crystal & space group & system & method & remark & formation energy [eV] \\
\hline
ordered In$_{0.75}$Ga$_{0.25}$Se & P3m1 & neutral V$_{Se}$ center (site 3 of 4), 32-atom cell, from the pure elements & PBE+D3(BJ) & - & 2.15 \\
β-Sn$_3$N$_4$ & - & neutral V$_{Sn}$ center, 28-atom cell, N-rich & PBE+D3(BJ) & doubtful: it includes the strain energy of another functional's geometry & 8.65 \\
ordered Sn$_{0.25}$Si$_{0.25}$Ge$_{0.5}$ & R3m & neutral V$_{Ge}$ center (next to 3 Si and 1 Sn), 28-atom cell, from the pure elements & PET-OMAD-S (machine-learned potential) & - & 1.32 \\
calcite-type InBO$_3$ & R$\bar{3}$c & neutral H$_{i}$ center, 40-atom cell, from the pure elements & DFT-PBEsol & doubtful: it includes the strain energy of another functional's geometry & 1.39 \\